First-principles data

DFT-PBEsol run on TaNb2N3 (Amm2), -1% uniaxial strain along [100] finished: calculated energy band gap = 0.00 eV
DFT-PBE run on ScBiO₃ (R3c), biaxial ε∥ = -0.5%, (0001) plane finished: calculated energy band gap = 2.93 eV
HSE06@PBE run on In2GeSiO7 (Cm), -1.6% biaxial strain in the (100) plane finished: calculated energy band gap = 4.32 eV
hybrid DFT (HSE06) run on Nb₂SrBaO₆ (P4/mmm) finished: calculated energy band gap = 0.00 eV
DFT (LDA) run on ordered Sn₁.₅Si₁.₅N₄ (Pm) finished: calculated energy band gap = 1.65 eV
B3LYP run on ZnCoTe₂ (P4̄m2), biaxial ε∥ = +1.5%, (001) plane finished: calculated energy band gap = 2.30 eV
PBE0 run on SnSO5 (Pnma) finished: calculated energy band gap = 2.55 eV
DFT-PBEsol run on PdSnTe₂S₂ (P2/m) finished: calculated energy band gap = 0.00 eV
DFT-PBE run on NiPtTi₂Ge₂ (P4̄m2) finished: calculated energy band gap = 0.35 eV
SCAN run on Te₂Se₇ (P1), at 2 gigapascals finished: calculated energy band gap = 0.18 eV
DFT-PBE run on Ca₆PSbCl₆ (P4/mmm) finished: calculated energy band gap = 1.76 eV
PBE+D3(BJ) run on ReNbS₂Se₂ (R3m), biaxial ε∥ = +3%, (0001) plane finished: calculated energy band gap = 0.00 eV
B3PW91 run on Ge₄SSe₂Te (Pm) finished: calculated energy band gap = 1.51 eV
DFT-PBEsol run on Ca3VN3 (Cmcm) finished: calculated energy band gap = 0.57 eV
DFT-PBE run on B₅AlN₆ (R3), +1% uniaxial strain parallel to [0001] finished: calculated energy band gap = 5.21 eV
DFT (r2SCAN) run on Zn₅SSe₃Te (Imm2) finished: calculated energy band gap = 1.47 eV
PBE+D3(BJ) run on CdI2-type MgI2 (P-3m1) finished: calculated energy band gap = 3.49 eV
hybrid DFT (HSE06) run on SrPbZrTiO6 (Pmm2), +1.5% uniaxial strain along [001] finished: calculated energy band gap = 3.71 eV
r2SCAN+D3(BJ) run on tetragonal BiOBr (P4/nmm) finished: calculated energy band gap = 2.55 eV; vs lab value: band gap 2.87 eV
hybrid DFT (HSE06) run on Ge finished: calculated energy band gap = 0.37 eV
DFT-PBEsol run on rutile-type CoF₂ (remark: doubtful: the gap is so narrow that the bands may be crossed or inverted) finished: calculated energy band gap = 0.03 eV
PBE0 run on ZrSnO₃ (Pm3̄m) finished: calculated energy band gap = 3.36 eV
RPBE run on Fe₂Ba₂OS₂F₂ (I4/mmm) finished: calculated energy band gap = 0.00 eV
DFT-PBE run on NiPdPtMn₃ (Pmm2) (remark: not the ground state) finished: calculated energy band gap = 0.00 eV